Relaxed structures from a DFT study of an O vacancy near the interface of amorphous ZrO2 on amorphous Al2O3

They can include metastable forms and reference structures, such as a clean host or a free molecule. Learned potentials proposed many of the starting structures, and made any amorphous part.

A periodic cell (Al52O157Zr40), relaxed in r2SCAN:
249
Lattice="11 0 0 0 11 0 0 0 23.5601" pbc="T T T"
O 0.705 4.487 0.137
Al 3.306 7.116 0.073
Zr 0.027 6.535 0.202
Zr 4.624 2.242 0.42
Zr 1.104 9.458 0.39
O 9.604 3.081 0.501
O 3.74 5.385 0.542
O 7.082 7.218 0.504
O 2.303 0.137 0.563
Zr 8.118 1.777 0.804
Zr 4.473 9.97 1.031
O 10.077 8.265 1.07
Zr 8.023 8.889 1.065
O 1.652 7.547 1.283
O 4.379 7.753 1.414
O 8.594 10.919 1.381
O 7.438 4.955 1.602
O 0.845 1.927 1.653
O 6.302 9.802 1.757
Zr 5.355 5.773 1.889
O 4.33 1.058 1.986
O 5.001 3.654 1.999
O 10.22 5.834 2.114
Zr 10.996 3.78 2.168
O 0.748 9.813 2.391
O 6.947 1.601 2.562
O 3.32 9.854 2.695
Zr 2.081 0.588 2.764
O 1.614 4.309 3.067
Zr 10.648 8.052 3.073
O 8.489 8.944 3.122
Zr 2.979 7.913 3.25
Zr 8.285 5.33 3.418
O 3.943 6.126 3.377
O 6.654 6.699 3.366
Zr 7.411 10.78 3.445
Zr 5.179 2.374 3.593
O 9.489 3.582 3.58
O 1.26 7.044 3.906
O 3.298 1.582 4.118
O 9.066 0.717 4.206
O 6.937 3.912 4.221
O 9.393 6.954 4.394
O 0.978 0.744 4.467
O 6.058 9.57 4.465
Zr 2.646 4.997 4.615
O 4.394 3.904 4.695
Zr 7.46 7.951 4.881
Zr 8.354 2.49 5.037
O 10.919 8.962 4.967
O 6.49 1.423 5.124
O 3.44 8.393 5.151
Zr 10.41 10.83 5.538
O 1.799 3.404 5.645
O 7.52 5.974 5.692
O 8.491 9.643 5.67
Zr 2.337 1.415 5.982
Zr 5.81 4.762 5.982
Zr 10.884 7.157 6.091
O 1.587 5.931 6.173
Zr 4.772 9.456 6.159
O 4.153 0.427 6.302
O 10.039 1.963 6.287
O 10.183 5.173 6.293
O 4.144 5.913 6.451
O 7.712 3.458 6.721
O 6.499 8.314 6.667
O 1.298 10.868 6.782
O 4.868 3.265 7.188
Zr 0.734 4.138 7.226
Zr 5.759 1.428 7.452
Zr 8.487 5.253 7.544
O 1.101 8.111 7.453
O 7.79 0.817 7.642
Zr 7.817 9.7 7.596
O 9.929 10.47 7.602
Zr 2.867 6.923 7.691
O 9.375 7.328 7.652
O 1.581 2.339 7.917
O 5.829 10.367 7.939
O 6.42 5.32 7.961
O 3.759 8.762 7.97
Zr 9.559 1.633 8.271
O 10.008 3.758 8.444
Zr 0.75 9.889 8.476
O 1.52 5.483 8.554
O 4.007 1.029 8.906
Zr 5.101 4.242 9.029
O 6.192 2.444 9.227
O 4.102 6.08 9.44
O 0.026 0.779 9.531
O 8.386 9.292 9.514
O 8.574 5.611 9.575
Zr 4.317 10.064 9.554
Zr 2.245 1.795 9.799
O 3.22 3.663 9.751
O 2.2 10.456 9.835
Zr 9.459 7.463 9.942
O 0.065 8.708 10.041
O 8.937 2.194 10.142
O 5.787 8.517 10.177
O 2.309 7.441 10.285
Zr 2.159 5.358 10.489
Zr 9.598 4.098 10.644
O 0.841 3.774 10.667
O 5.833 10.975 10.702
Zr 5.613 1.915 11.111
O 5.576 4.074 11.073
O 10.602 6.088 11.148
Zr 4.48 7.305 11.11
Zr 7.288 9.639 11.223
Zr 10.182 0.916 11.489
O 3.694 1.636 11.461
O 3.685 9.153 11.476
O 8.45 7.87 11.635
Zr 1.561 8.979 11.592
O 1.28 1.499 11.786
O 8.207 0.361 11.947
O 8.217 4.488 12.165
O 3.231 5.943 12.223
O 6.161 6.581 12.233
O 10.952 10.145 12.244
O 10.182 2.828 12.269
Al 6.495 4.847 12.298
Al 0.897 3.243 12.4
Al 2.725 1.261 12.932
O 6.472 2.137 12.935
Al 10.752 6.318 12.921
O 1.127 7.484 13.027
Al 7.542 7.362 13.149
O 6.944 9.112 13.2
O 0.691 4.84 13.289
O 2.116 10.483 13.372
Al 8.115 1.364 13.528
O 2.263 2.974 13.548
O 9.081 6.327 13.743
O 4.249 0.651 13.808
O 9.852 0.833 13.774
Al 2.688 6.608 13.83
Al 0.306 10.686 14.037
O 6.576 4.6 14.057
O 3.547 8.19 14.132
Al 8.367 4.548 14.153
Al 5.616 1.548 14.388
Al 3.568 10.02 14.406
O 8.656 2.829 14.483
O 7.019 0.497 14.723
O 4.344 5.848 14.68
Al 1.547 4.121 14.886
O 6.726 7.269 14.912
Al 6.845 9.74 14.862
O 0.896 1.252 15.011
Al 10.242 2.114 15.104
Al 4.883 7.521 15.169
Al 5.356 4.592 15.314
O 1.935 5.881 15.35
O 10.754 9.722 15.319
O 5.174 9.477 15.456
O 5.218 2.785 15.597
O 10.867 3.83 15.566
O 8.185 9.162 15.831
O 3.082 10.81 15.931
O 8.39 5.077 15.982
Al 8.116 7.364 16.087
Al 2.177 1.321 16.205
O 2.413 3.183 16.181
O 9.703 1.146 16.496
O 9.797 6.993 16.515
Al 9.53 10.236 16.462
Al 10.177 5.146 16.622
O 4.201 7.34 16.849
O 5.798 4.864 17.077
Al 2.331 6.394 17.077
Al 4.322 10.288 17.163
Al 5.518 2.357 17.357
O 5.319 0.683 17.53
Al 7.563 4.613 17.481
O 7.263 2.804 17.567
O 0.597 5.806 17.637
Al 8.545 1.568 17.718
O 7.249 7.167 17.651
Al 10.778 7.7 17.788
O 8.05 10.918 17.807
O 2.487 1.493 17.918
O 10.289 9.48 17.91
Al 2.573 3.323 17.958
Al 5.522 7.605 18
O 3.129 5.141 18.1
O 9.682 4.331 18.158
O 5.479 9.314 18.197
O 2.936 10.004 18.352
O 4.391 3.128 18.588
Al 4.845 4.95 18.649
Al 2.136 8.544 18.809
Al 6.838 10.251 18.833
O 1.174 3.501 19.098
Al 0.169 4.949 19.238
O 7.673 5.145 19.194
O 9.149 2.01 19.306
Al 2.657 0.437 19.421
O 5.259 6.557 19.358
Al 7.97 7.011 19.377
O 9.802 7.136 19.386
Al 10.663 10.329 19.428
O 0.827 0.595 19.7
Al 8.806 3.79 19.731
O 7.603 8.852 19.667
O 0.715 8.971 19.89
O 3.009 7.879 20.197
O 6.665 0.397 20.265
O 1.03 6.175 20.263
Al 0.973 2.25 20.362
O 5.323 4.413 20.438
O 2.722 1.953 20.451
Al 3.942 3.178 20.589
O 9.435 10.748 20.592
Al 8.238 1.239 20.683
O 10.213 4.25 20.73
Al 0.018 7.563 20.662
O 3.729 10.597 20.731
O 7.788 3.011 20.984
Al 2.667 6.283 21.02
O 7.288 6.946 21.115
Al 5.719 6.068 21.166
O 2.95 4.5 21.34
Al 5.248 0.26 21.433
Al 7.221 8.694 21.38
Al 3.935 8.852 21.382
O 5.037 2.204 21.593
O 5.633 9.337 21.712
Al 6.361 3.44 21.823
O 4.324 6.923 21.946
O 0.418 2.397 22.067
O 0.015 8.053 22.339
Al 9.482 10.619 22.345
O 8.424 1.012 22.469
Al 10.325 3.843 22.544
O 6.398 5.056 22.561
O 8.364 9.272 22.594
O 1.943 6.341 22.677
O 9.4 5.494 22.939
O 3.093 8.907 23.044
Al 2.47 4.528 23.122
O 0.031 10.949 23.078
O 5.081 0.342 23.216
O 2.737 2.755 23.426
Al 1.24 1.515 23.477
O 6.565 2.701 23.487
Al 7.736 5.673 23.534

A periodic cell (Al52O157Zr40, charge +2), relaxed in HSE06:
249
Lattice="11 0 0 0 11 0 0 0 23.5601" pbc="T T T"
Al 7.719 5.711 0.001
Al 3.254 7.155 0.134
O 0.677 4.534 0.152
Zr 10.986 6.588 0.15
Zr 4.583 2.24 0.44
Zr 1.069 9.507 0.377
O 9.573 3.118 0.522
O 7.125 7.277 0.499
O 2.247 0.186 0.588
O 3.711 5.423 0.564
Zr 8.102 1.806 0.797
O 10.056 8.327 0.975
Zr 8.01 8.962 0.963
Zr 4.444 10.013 1.094
O 1.604 7.59 1.296
O 8.565 10.974 1.408
O 4.337 7.764 1.481
O 7.38 4.981 1.605
O 0.81 1.98 1.665
O 6.297 9.832 1.705
Zr 5.3 5.76 1.935
O 4.343 1.039 2.002
O 4.948 3.647 2.038
O 10.187 5.897 2.07
Zr 10.975 3.844 2.164
O 0.653 9.873 2.341
O 6.945 1.618 2.578
O 3.223 9.853 2.701
Zr 2.01 0.606 2.765
Zr 10.548 8.136 2.986
O 8.483 8.943 3.047
O 1.583 4.345 3.079
Zr 2.942 7.908 3.258
Zr 8.252 5.354 3.394
O 3.891 6.104 3.399
O 6.619 6.693 3.377
Zr 7.434 10.784 3.402
Zr 5.181 2.342 3.602
O 9.486 3.649 3.601
O 1.16 7.112 3.942
O 3.264 1.592 4.097
O 9.041 0.741 4.211
O 6.937 3.936 4.216
O 9.381 6.971 4.361
O 6.067 9.593 4.424
O 0.959 0.739 4.479
Zr 2.703 4.871 4.609
O 4.424 3.844 4.755
Zr 7.449 7.962 4.846
O 10.882 9.025 4.881
Zr 8.331 2.518 5.025
O 3.441 8.382 5.119
O 6.483 1.481 5.16
Zr 10.367 10.848 5.529
O 1.732 3.355 5.63
O 7.501 6.002 5.714
O 8.459 9.648 5.653
Zr 0.123 7.159 5.813
Zr 2.343 1.392 5.96
Zr 5.846 4.713 6.028
O 1.7 5.862 6.128
Zr 4.789 9.432 6.123
O 4.177 0.395 6.269
O 10.011 1.944 6.311
O 10.239 5.415 6.456
O 4.204 5.871 6.506
O 6.469 8.293 6.596
O 7.765 3.544 6.68
O 1.323 10.851 6.77
O 4.906 3.206 7.234
Zr 0.721 4.123 7.216
O 1.061 8.018 7.407
Zr 5.776 1.341 7.461
Zr 8.454 5.361 7.525
Zr 7.872 9.547 7.604
O 9.945 10.418 7.556
O 7.799 0.775 7.685
Zr 2.914 6.84 7.706
O 8.962 7.561 7.843
O 1.633 2.352 7.901
O 5.853 10.283 7.924
O 6.415 5.241 8.027
O 3.767 8.688 7.957
Zr 9.532 1.597 8.268
O 9.975 3.733 8.402
Zr 0.771 9.838 8.397
O 1.576 5.383 8.552
O 4.023 0.922 8.842
Zr 5.101 4.147 9.059
O 6.186 2.361 9.258
O 0.048 0.705 9.44
O 4.113 6.002 9.445
Zr 4.375 9.977 9.521
O 8.606 5.622 9.56
O 8.469 9.48 9.614
Zr 2.35 1.715 9.708
O 2.234 10.346 9.791
O 3.174 3.623 9.86
Zr 9.441 7.548 9.898
O 0.084 8.738 10.053
O 9.092 2.192 10.245
O 5.839 8.459 10.192
O 2.291 7.345 10.276
Zr 9.591 4.169 10.529
Zr 2.08 5.301 10.52
O 0.646 3.716 10.74
O 5.89 10.934 10.678
O 5.671 3.99 11.101
O 10.608 6.084 11.062
Zr 4.526 7.205 11.064
Zr 5.729 1.855 11.178
Zr 7.323 9.645 11.241
Zr 10.297 0.785 11.385
O 3.822 1.564 11.42
O 3.701 9.038 11.42
Zr 1.601 8.942 11.506
O 1.407 1.429 11.591
O 8.447 7.847 11.594
O 8.372 0.286 12.08
O 8.339 4.354 12.192
O 3.278 5.883 12.204
O 6.216 6.496 12.231
Al 6.598 4.774 12.308
Al 0.873 3.055 12.398
O 10.96 10.156 12.356
Al 2.808 1.182 12.836
Al 10.745 6.238 12.832
O 10.409 2.175 12.867
O 1.129 7.395 12.908
O 6.543 1.97 13.031
Al 7.58 7.323 13.09
O 0.641 4.716 13.168
O 6.999 9.062 13.198
O 2.17 10.474 13.319
O 2.239 2.826 13.534
Al 8.161 1.163 13.661
O 9.083 6.284 13.707
Al 2.639 6.627 13.7
O 4.299 0.581 13.796
O 6.64 4.55 14.072
O 3.536 8.148 14.111
Al 0.37 10.558 14.115
Al 8.433 4.461 14.175
Al 3.569 9.989 14.386
Al 5.651 1.429 14.464
O 8.62 2.722 14.515
O 9.561 0.283 14.578
Al 1.507 4.052 14.775
O 4.42 5.803 14.807
O 6.994 0.316 14.886
Al 6.872 9.497 14.898
O 6.729 7.395 14.954
O 0.815 1.115 15.072
Al 10.246 2.129 15.071
O 1.97 5.777 15.142
O 0.392 9.158 15.118
Al 4.814 7.492 15.197
Al 5.433 4.517 15.351
O 10.813 3.917 15.477
O 5.154 9.383 15.503
O 5.259 2.7 15.668
O 8.426 9.136 15.836
O 3.115 10.828 15.909
O 8.359 5.177 16.011
O 2.328 3.163 16.149
Al 8.068 7.11 16.116
Al 2.161 1.315 16.173
Al 10.286 8.694 16.283
Al 9.04 10.897 16.343
O 9.823 7.042 16.454
Al 10.313 5.261 16.639
O 9.718 1.578 16.688
Al 2.522 6.057 16.82
O 3.964 7.334 16.881
O 5.806 4.906 17.092
Al 4.276 10.258 17.161
Al 5.519 2.294 17.441
Al 7.558 4.692 17.545
O 0.848 5.822 17.499
O 10.238 10.012 17.479
O 7.911 0.208 17.738
O 5.322 0.601 17.68
O 7.199 2.913 17.665
O 7.162 7.146 17.659
O 2.53 1.494 17.879
Al 8.553 1.855 17.878
Al 2.557 3.298 17.95
O 3.228 5.013 18.019
Al 5.399 7.559 18.013
O 9.708 4.52 18.171
O 5.388 9.267 18.186
O 2.813 10.019 18.298
O 4.425 3.071 18.646
Al 4.896 4.878 18.691
Al 6.678 10.411 18.755
O 1.152 3.559 19.054
Al 0.223 5.096 19.174
O 7.595 5.173 19.247
Al 2.066 8.805 19.163
Al 10.545 10.486 19.188
Al 2.619 0.539 19.414
O 9.178 2.192 19.433
O 5.103 6.534 19.364
Al 7.906 7.069 19.404
O 7.559 8.996 19.549
O 0.791 0.646 19.647
O 0.436 8.984 19.599
O 9.603 6.947 19.689
Al 8.834 3.982 19.856
O 1.099 6.338 20.142
O 6.624 0.518 20.255
Al 0.881 2.338 20.348
O 2.956 7.996 20.322
O 2.649 2.027 20.439
O 5.286 4.434 20.491
O 9.392 10.854 20.466
Al 3.889 3.222 20.638
Al 10.893 7.59 20.584
Al 8.198 1.355 20.723
O 3.673 10.641 20.69
O 10.32 4.313 20.762
O 7.808 3.133 21.089
Al 2.636 6.341 21.072
O 7.117 7.094 21.056
Al 5.655 6.115 21.195
Al 7.198 8.834 21.267
Al 5.195 0.333 21.43
O 2.907 4.56 21.36
Al 3.953 8.914 21.486
O 4.989 2.249 21.63
O 5.622 9.457 21.672
Al 6.324 3.497 21.867
O 4.28 6.988 21.977
O 0.389 2.422 22.083
Al 9.509 10.661 22.215
O 0.072 8.108 22.259
O 8.438 1.036 22.466
O 8.363 9.341 22.497
Al 10.315 3.876 22.568
O 6.38 5.125 22.573
O 1.905 6.376 22.704
O 9.373 5.526 22.938
O 0.026 10.965 23.011
Al 2.441 4.564 23.149
O 3.098 8.96 23.106
O 4.96 0.354 23.209
O 2.719 2.795 23.439
Al 1.209 1.563 23.489
O 6.514 2.708 23.511

A periodic cell (Al52O157Zr40, charge +1, net moment 1 μB), relaxed in HSE06:
249
Lattice="11 0 0 0 11 0 0 0 23.5601" pbc="T T T"
O 0.693 4.545 0.13
Zr 10.994 6.581 0.182
Zr 1.07 9.513 0.345
Zr 4.586 2.256 0.448
O 2.263 0.182 0.523
O 9.582 3.103 0.515
O 3.833 5.39 0.494
O 7.012 7.223 0.521
Zr 8.081 1.817 0.783
O 9.905 8.234 0.981
Zr 7.942 8.907 0.968
Zr 4.401 10.029 1.049
O 8.488 10.955 1.372
O 1.344 7.658 1.453
O 4.302 7.745 1.453
O 0.822 1.968 1.641
O 7.399 4.955 1.596
O 6.226 9.794 1.72
Zr 5.354 5.743 1.946
O 4.306 1.035 1.994
O 4.956 3.641 2.056
O 10.167 5.799 2.077
Zr 10.966 3.824 2.165
O 0.545 9.975 2.264
O 6.923 1.631 2.57
O 3.135 9.825 2.627
Zr 1.98 0.606 2.75
Zr 10.604 8.163 2.94
O 1.598 4.327 3.05
O 8.46 8.963 3.051
Zr 2.946 7.877 3.232
Zr 7.409 10.779 3.34
Zr 8.296 5.351 3.386
O 3.905 6.088 3.382
O 6.654 6.683 3.373
Zr 5.16 2.34 3.624
O 9.493 3.608 3.61
O 1.191 7.066 3.959
O 3.251 1.586 4.097
O 6.956 3.95 4.224
O 8.978 0.689 4.265
O 9.418 6.981 4.327
O 0.943 0.735 4.471
O 6.116 9.633 4.46
Zr 2.691 4.868 4.593
O 4.423 3.858 4.76
O 10.956 9.038 4.826
Zr 7.486 7.968 4.856
Zr 8.321 2.51 5.045
O 3.48 8.409 5.057
O 6.436 1.538 5.196
Zr 10.366 10.82 5.547
O 1.718 3.355 5.614
O 7.535 6.014 5.725
O 8.562 9.524 5.728
Zr 0.149 7.162 5.786
Zr 2.327 1.386 5.96
Zr 5.866 4.728 6.029
O 1.721 5.856 6.136
Zr 4.798 9.43 6.133
O 4.166 0.391 6.277
O 10.024 1.933 6.303
O 10.253 5.441 6.471
O 4.231 5.898 6.519
O 6.471 8.295 6.6
O 7.789 3.551 6.691
O 1.313 10.842 6.769
O 4.922 3.223 7.23
Zr 0.731 4.126 7.221
Zr 5.777 1.345 7.449
O 1.061 8.021 7.399
O 7.805 0.766 7.646
Zr 8.474 5.365 7.555
Zr 7.879 9.521 7.645
O 9.956 10.422 7.588
Zr 2.921 6.834 7.724
O 1.661 2.355 7.89
O 8.928 7.546 7.923
O 3.762 8.694 7.943
O 5.858 10.285 7.933
O 6.435 5.251 8.027
Zr 9.538 1.588 8.26
O 10.001 3.726 8.403
Zr 0.785 9.83 8.419
O 1.587 5.38 8.557
O 4.034 0.927 8.855
Zr 5.112 4.158 9.055
O 6.199 2.364 9.243
O 0.081 0.722 9.434
O 4.13 6.011 9.444
Zr 4.382 9.976 9.526
O 8.628 5.593 9.596
O 8.483 9.495 9.649
Zr 2.353 1.716 9.719
O 3.191 3.627 9.849
O 2.248 10.348 9.795
Zr 9.444 7.535 9.954
O 0.088 8.745 10.078
O 9.086 2.17 10.221
O 5.85 8.457 10.181
O 2.293 7.345 10.268
Zr 2.092 5.302 10.531
Zr 9.608 4.136 10.561
O 5.885 10.933 10.695
O 0.674 3.717 10.755
O 5.693 4.005 11.085
O 10.632 6.083 11.088
Zr 4.553 7.199 11.073
Zr 5.724 1.865 11.156
Zr 7.32 9.648 11.27
Zr 10.302 0.755 11.375
O 3.814 1.583 11.421
O 3.716 9.028 11.415
Zr 1.618 8.918 11.543
O 1.405 1.415 11.605
O 8.443 7.856 11.638
O 8.377 0.275 12.099
O 8.366 4.343 12.2
O 3.287 5.87 12.189
O 6.233 6.484 12.226
Al 6.63 4.759 12.311
Al 0.866 3.047 12.416
O 10.972 10.139 12.385
Al 2.807 1.185 12.843
O 10.357 2.195 12.771
Al 10.772 6.237 12.861
O 1.172 7.38 12.935
O 6.563 2.041 12.983
Al 7.565 7.319 13.145
O 0.642 4.706 13.209
O 6.945 9.061 13.209
O 2.189 10.467 13.324
O 2.238 2.83 13.541
Al 8.198 1.19 13.668
O 9.114 6.281 13.707
Al 2.73 6.586 13.745
O 4.301 0.611 13.789
O 6.676 4.558 14.079
O 3.569 8.155 14.093
Al 0.378 10.552 14.139
Al 8.467 4.483 14.218
Al 5.647 1.505 14.407
Al 3.592 9.997 14.397
O 8.668 2.725 14.55
O 9.581 0.26 14.598
O 4.418 5.819 14.689
O 6.966 0.4 14.82
Al 1.515 4.062 14.811
O 6.753 7.324 14.945
Al 6.827 9.621 14.876
O 0.835 1.129 15.055
Al 10.259 2.108 15.165
O 1.984 5.798 15.202
Al 4.868 7.499 15.164
O 0.471 9.198 15.202
Al 5.434 4.563 15.321
O 10.836 3.886 15.525
O 5.147 9.412 15.475
O 5.254 2.746 15.631
O 8.244 9.191 15.863
O 3.123 10.844 15.916
O 8.44 5.182 16.01
Al 8.144 7.354 16.125
Al 2.17 1.326 16.181
O 2.356 3.163 16.153
Al 9.146 10.724 16.381
O 9.888 7.107 16.46
Al 10.267 5.256 16.643
Al 10.908 8.516 16.623
O 9.803 1.469 16.745
O 4.072 7.308 16.836
Al 2.459 6.17 16.905
O 5.818 4.932 17.059
Al 4.269 10.288 17.188
Al 5.537 2.322 17.397
Al 7.581 4.738 17.523
O 0.784 5.779 17.531
O 7.229 2.923 17.618
O 10.306 9.901 17.567
O 7.956 0.165 17.732
O 5.35 0.627 17.657
O 7.23 7.147 17.656
Al 8.56 1.817 17.841
O 2.495 1.5 17.893
Al 2.547 3.316 17.952
O 3.195 5.064 18.046
Al 5.465 7.569 17.974
O 9.667 4.507 18.185
O 5.412 9.278 18.161
O 2.845 10.029 18.344
O 4.417 3.096 18.581
Al 4.883 4.899 18.647
Al 6.698 10.411 18.729
Al 2.031 8.636 18.911
O 1.136 3.578 19.061
Al 0.175 5.1 19.199
O 7.584 5.18 19.255
O 5.163 6.545 19.326
Al 10.574 10.461 19.267
Al 2.586 0.516 19.423
O 9.159 2.163 19.412
Al 7.941 7.078 19.403
O 7.566 8.999 19.541
O 0.771 0.671 19.677
O 9.641 6.966 19.688
O 0.507 9.012 19.697
Al 8.803 3.947 19.83
O 6.621 0.507 20.244
O 1.062 6.303 20.215
O 2.928 7.991 20.245
Al 0.876 2.355 20.343
O 2.645 2.045 20.423
O 5.261 4.432 20.452
O 9.381 10.831 20.504
Al 3.871 3.241 20.633
Al 10.919 7.617 20.616
Al 8.194 1.337 20.706
O 3.663 10.69 20.714
O 10.278 4.285 20.761
O 7.775 3.101 21.054
Al 5.704 6.106 21.113
Al 2.626 6.361 21.059
O 7.152 7.107 21.055
Al 7.173 8.848 21.247
Al 5.198 0.347 21.424
O 2.893 4.579 21.366
Al 3.902 8.968 21.377
O 4.973 2.262 21.625
O 5.588 9.454 21.637
Al 6.311 3.493 21.839
O 4.323 6.981 21.889
O 0.395 2.427 22.083
O 0.082 8.11 22.309
Al 9.464 10.653 22.256
O 8.41 1.044 22.464
O 6.415 5.122 22.504
O 8.306 9.336 22.517
Al 10.317 3.881 22.564
O 1.984 6.429 22.774
O 9.372 5.527 22.947
O 10.994 10.957 23.024
O 3.122 8.93 23.069
O 5.009 0.375 23.21
Al 2.466 4.58 23.151
O 2.727 2.808 23.443
Al 1.222 1.57 23.469
O 6.51 2.737 23.503
Al 7.711 5.699 23.544
Al 3.498 7.118 23.53

A periodic cell (Al52O157Zr40, charge +1, net moment 1 μB), relaxed in HSE06:
249
Lattice="11 0 0 0 11 0 0 0 23.5601" pbc="T T T"
O 0.68 4.549 0.126
Zr 10.986 6.596 0.157
Zr 4.574 2.249 0.447
Zr 1.075 9.515 0.35
O 2.259 0.189 0.529
O 9.566 3.108 0.511
O 3.83 5.385 0.498
O 7.01 7.223 0.522
Zr 8.076 1.81 0.769
O 9.919 8.254 0.964
Zr 7.944 8.907 0.957
Zr 4.405 10.025 1.055
O 8.487 10.955 1.378
O 1.337 7.658 1.455
O 4.301 7.738 1.459
O 0.806 1.97 1.639
O 7.388 4.955 1.595
O 6.232 9.79 1.717
Zr 5.348 5.741 1.949
O 4.31 1.031 1.997
O 4.951 3.636 2.057
O 10.157 5.815 2.076
Zr 10.959 3.832 2.156
O 0.546 9.978 2.267
O 6.928 1.631 2.575
O 3.132 9.825 2.628
Zr 1.976 0.61 2.746
Zr 10.602 8.156 2.934
O 8.467 8.955 3.041
O 1.59 4.326 3.05
Zr 2.944 7.878 3.233
Zr 7.425 10.78 3.332
Zr 8.294 5.355 3.378
O 3.902 6.087 3.389
O 6.652 6.687 3.374
Zr 5.162 2.342 3.625
O 9.491 3.617 3.607
O 1.193 7.062 3.965
O 3.25 1.59 4.094
O 6.953 3.956 4.224
O 8.985 0.702 4.263
O 9.417 6.983 4.333
O 0.944 0.744 4.471
O 6.119 9.639 4.453
Zr 2.683 4.87 4.591
O 4.418 3.86 4.765
O 10.956 9.039 4.825
Zr 7.487 7.971 4.85
Zr 8.321 2.518 5.044
O 3.483 8.415 5.056
O 6.439 1.552 5.213
Zr 10.372 10.826 5.542
O 1.717 3.36 5.621
O 7.527 6.021 5.729
O 8.559 9.545 5.715
Zr 0.15 7.168 5.79
Zr 2.332 1.393 5.957
Zr 5.861 4.731 6.032
O 1.725 5.86 6.145
Zr 4.802 9.44 6.127
O 4.17 0.4 6.277
O 10.024 1.939 6.313
O 10.258 5.439 6.468
O 4.237 5.907 6.53
O 6.478 8.306 6.596
O 7.791 3.559 6.691
O 1.323 10.848 6.766
O 4.917 3.229 7.241
Zr 0.736 4.134 7.228
O 1.068 8.029 7.401
Zr 5.785 1.356 7.455
Zr 8.473 5.375 7.542
Zr 7.885 9.535 7.63
O 9.965 10.432 7.584
O 7.813 0.777 7.668
Zr 2.926 6.842 7.731
O 1.66 2.36 7.9
O 8.949 7.559 7.893
O 3.77 8.702 7.946
O 5.864 10.295 7.926
O 6.437 5.25 8.035
Zr 9.547 1.597 8.269
O 10.003 3.736 8.41
Zr 0.794 9.842 8.417
O 1.587 5.389 8.57
O 4.046 0.94 8.857
Zr 5.116 4.16 9.063
O 6.208 2.375 9.255
O 0.08 0.725 9.452
O 4.134 6.013 9.454
Zr 4.391 9.988 9.522
O 8.634 5.619 9.581
O 8.492 9.494 9.631
Zr 2.364 1.72 9.722
O 2.257 10.364 9.79
O 3.188 3.632 9.868
Zr 9.465 7.551 9.926
O 0.109 8.743 10.069
O 9.112 2.197 10.249
O 5.855 8.47 10.188
O 2.313 7.357 10.271
Zr 2.097 5.312 10.544
Zr 9.611 4.171 10.551
O 5.905 10.942 10.682
O 0.665 3.732 10.775
O 5.682 3.999 11.102
O 10.63 6.092 11.095
Zr 4.542 7.217 11.075
Zr 5.732 1.865 11.173
Zr 7.339 9.658 11.251
Zr 10.324 0.805 11.398
O 3.828 1.57 11.432
O 3.72 9.05 11.418
Zr 1.625 8.932 11.547
O 1.424 1.445 11.613
O 8.463 7.859 11.607
O 8.393 0.298 12.08
O 8.348 4.356 12.197
O 3.292 5.888 12.197
O 6.24 6.507 12.221
Al 6.608 4.784 12.31
Al 0.904 3.077 12.437
O 10.98 10.166 12.356
Al 2.821 1.192 12.861
O 10.429 2.203 12.88
Al 10.784 6.254 12.867
O 1.179 7.396 12.928
O 6.545 1.973 13.021
Al 7.596 7.33 13.102
O 0.698 4.745 13.208
O 7.019 9.074 13.201
O 2.189 10.472 13.327
O 2.264 2.84 13.566
Al 8.163 1.166 13.663
O 9.103 6.287 13.71
O 4.306 0.593 13.807
Al 2.726 6.584 13.771
O 6.64 4.553 14.069
O 3.562 8.16 14.102
Al 0.383 10.559 14.12
Al 8.432 4.459 14.184
Al 3.597 9.992 14.406
Al 5.657 1.446 14.465
O 8.618 2.719 14.51
O 9.568 0.285 14.571
O 4.419 5.819 14.675
Al 1.52 4.09 14.84
O 7.002 0.335 14.879
O 6.753 7.38 14.935
Al 6.886 9.522 14.899
O 0.823 1.109 15.068
Al 10.252 2.126 15.056
O 0.386 9.156 15.108
Al 4.849 7.498 15.178
Al 5.405 4.543 15.329
O 1.981 5.822 15.253
O 10.799 3.906 15.466
O 5.177 9.405 15.47
O 5.253 2.72 15.654
O 8.431 9.135 15.836
O 3.119 10.829 15.925
O 8.349 5.171 15.997
Al 8.096 7.114 16.093
Al 2.151 1.31 16.196
O 2.315 3.154 16.173
Al 10.329 8.673 16.309
Al 9.064 10.891 16.348
O 9.841 7.025 16.436
Al 10.243 5.205 16.645
O 9.725 1.581 16.677
O 4.12 7.304 16.834
Al 2.362 6.235 16.996
O 5.787 4.912 17.073
Al 4.26 10.269 17.202
Al 5.494 2.32 17.435
O 10.244 10.005 17.483
Al 7.556 4.711 17.571
O 0.709 5.687 17.563
O 7.915 0.22 17.721
O 5.313 0.624 17.686
O 7.178 2.92 17.691
O 7.227 7.114 17.654
O 2.464 1.489 17.905
Al 8.557 1.875 17.864
Al 2.486 3.319 17.97
Al 5.471 7.564 17.978
O 3.141 5.071 18.069
O 9.549 4.446 18.15
O 5.434 9.275 18.155
O 2.846 9.995 18.349
O 4.363 3.1 18.602
Al 4.829 4.909 18.65
Al 6.695 10.416 18.734
Al 2.056 8.551 18.855
O 1.065 3.545 19.079
Al 0.114 5.088 19.227
Al 10.567 10.425 19.208
O 7.544 5.181 19.299
O 5.142 6.55 19.333
Al 2.575 0.481 19.423
O 9.179 2.147 19.439
Al 7.941 7.059 19.412
O 7.577 8.987 19.527
O 0.48 8.944 19.556
O 0.763 0.617 19.681
O 9.644 6.894 19.671
Al 8.752 3.931 19.855
O 1.05 6.267 20.228
O 6.621 0.484 20.256
Al 0.853 2.301 20.34
O 2.88 8.001 20.29
O 2.62 2.021 20.428
O 5.232 4.429 20.456
O 9.386 10.793 20.477
Al 3.842 3.228 20.626
Al 10.925 7.605 20.57
Al 8.195 1.308 20.707
O 3.659 10.682 20.719
O 10.216 4.303 20.77
O 7.729 3.059 21.04
Al 5.699 6.101 21.106
Al 2.612 6.354 21.065
O 7.147 7.113 21.058
Al 7.168 8.852 21.236
Al 5.187 0.339 21.426
O 2.876 4.569 21.375
Al 3.889 8.964 21.385
O 4.947 2.251 21.623
O 5.581 9.447 21.636
Al 6.28 3.485 21.831
O 4.321 6.973 21.894
O 0.373 2.427 22.077
Al 9.485 10.627 22.227
O 0.072 8.115 22.267
O 8.438 1.027 22.457
O 6.418 5.113 22.494
O 8.303 9.335 22.509
Al 10.305 3.885 22.562
O 1.979 6.431 22.784
O 9.364 5.535 22.955
O 0.005 10.952 23.011
O 3.124 8.93 23.084
O 5.007 0.369 23.214
Al 2.457 4.577 23.155
Al 1.209 1.569 23.465
O 6.498 2.724 23.496
O 2.712 2.805 23.451
Al 7.702 5.698 23.542
Al 3.499 7.114 23.532
